First-principles data

gaseous SiH3 | PBE0-D3(BJ) | Si-H bond distance, center to ligand 1.485 Å | partial charge on the central Si from IAO population analysis 0.30 e | central-atom Si charge from Bader charge analysis 2.00 e